Task: estimate the r²SCAN result for MgCdZn2S4 in Amm2, no. 38 (+3.6% biaxial strain in the (010) plane).
Answer: V/N 22.7 Å³/atom